With HSE06 on r2SCAN geometries, we obtain for an H atom (neighbours Zn at 1.68 Å (which has 4 O), Ga at 2.11 Å (5 O); nearest O at 2.34 and 2.36 Å) with the most spin in its sphere at interstitial H (charge 0; as H on metal; nearest metals Zn at 1.7 Å, Ga at 2.1 Å, Ga at 2.6 Å, In at 2.9 Å and In at 3.3 Å) in melt-quenched amorphous InGaZnO4 (quench rate 3 K/ps) (remark: a learned potential made the glass; the structure isn't a minimum in HSE06; this form is never the stable one in HSE06) a s-orbital spin population in the atom's PAW sphere of 0.236 electrons.